Computed values

Compound & Case & Theory & Force pulling the S back (at 9.82 fs) [eV/Å] & Force pulling the S back (at 22.25 fs) [eV/Å] & Force pulling the S back (at 39.49 fs) [eV/Å] & Force pulling the S back (at 63.18 fs) [eV/Å] & Force pulling the S back (at 92.91 fs) [eV/Å] \\
\hline
(111)-oriented copper with 1.5 × 10¹⁴ sulfur atoms/cm² added to its bare surface & recoil ejection of S from the surface, individual trajectory of sulfur recoiling perpendicularly outward from the very top of the slab, initial kinetic energy 5.005 eV, 3 S–Cu bonds to the surface, 0 K, 0.66 nm² cell & r²SCAN molecular dynamics & 3.22 & 3.16 & 1.48 & 0.86 & 0.37 \\